Q: What does DFT (r2SCAN) give for Al substituting for Zn (next to 5 Pd, 1 Ti and 8 Zn) in TiPd2Zn3 in P4mm (1 in 12) (remark: doubtful)?
A: The net spin moment of the cell is 1.89 μB.

Q: What does DFT (r2SCAN) give for a neutral gold monovacancy (next to 1 Au and 7 In) in Au3In4 in C2/m (supercell of 28 atoms, under gold-rich conditions)?
A: The formation energy is 1.2 eV.